DFT results

compound & space group & system & method & computed band gap E_g [eV] \\
\hline
InCu4Mn (10-10) & P63mc & 8.4-Å-thick slab & hybrid DFT (HSE06) & 0.00 \\
WRuCu2Al6 & Amm2 & (010) surface, 8.5 Å film & DFT (LDA) & 0.00 \\
Sc2PdAg & Fm-3m & (110) surface, 9.4 Å film & vdW-DF3-opt2 & 0.00 \\
CuRh6Mg5 (001) & Immm & 6.5-Å-thick slab & hybrid DFT (HSE06) & 0.00 \\